crystal  symmetry  functional  formation enthalpy [eV/atom]
Mg2Cu3O5  R3m  SevenNet-0 (machine-learned potential)  -1.32